DFT results

We ran HSE06 on an osmium interstitial ($\mathrm{Os_{i}}$) in diamond cubic Si (charge +1, spin 1/2, about D2d symmetry, nucleus: Si with 4 Si at 2.33 to 2.36 Å, 4.79 Å from the atom with the most spin, mean of 4 alike) (remark: sensitive to the k-mesh; the isotropic part lacks core polarization) and found that its smallest-magnitude principal value of the ²⁹Si hyperfine tensor is 4.69 MHz, its ²⁹Si principal hyperfine coupling constant (intermediate in magnitude) is 4.76 MHz and its ²⁹Si HF tensor principal value A$_{ii}$ (largest in magnitude) is 5.80 MHz.
When a magnesium dopant on a silicon site ($\mathrm{Mg_{Si}}$) in 4H-SiC (P6$_3$mc, hexagonal) (4H polytype, charge 0, spin 1, on the quasi-cubic site of Si, about Cs symmetry, nucleus: Si with 4 C at 1.86 to 1.90 Å, 1.86 Å from the atom with the most spin) is calculated with HSE06 (remark: the isotropic part lacks core polarization), the smallest-magnitude principal value of the ²⁹Si hyperfine tensor is 14.2 MHz, the ²⁹Si principal hyperfine coupling constant (intermediate in magnitude) is 14.3 MHz and the ²⁹Si HF tensor principal value A$_{ii}$ (largest in magnitude) is 14.6 MHz.
When an arsenic dopant on a silicon site ($\mathrm{As_{Si}}$) in beta-Si$_3$N$_4$ (charge -2, spin 1/2, about C1 symmetry, nucleus: Si with 4 N at 1.64 to 1.78 Å, 3.54 Å from the atom with the most spin) is calculated with HSE06 (remark: this charge is never the stable one; the isotropic part lacks core polarization), the smallest-magnitude principal value of the ²⁹Si hyperfine tensor is 0.27 MHz, the ²⁹Si principal hyperfine coupling constant (intermediate in magnitude) is 5.25 MHz and the ²⁹Si HF tensor principal value A$_{ii}$ (largest in magnitude) is 6.21 MHz.